First-principles data

With rev-vdW-DF2//r2SCAN+rVV10, we obtain for GaEt3 adsorbed on bare Si(100), with buckled dimers (p(2×2)) (coverage 0.85 per nm², reacted: split into GaC4H10 (on Si) and C2H5 (on Si), 1 Ga-C bond opened) (remark: the same calculation in r2SCAN+rVV10 missed its lab check; other products may be lower) a reactive adsorption energy from the gas (negative if exothermic) of -2.93 eV.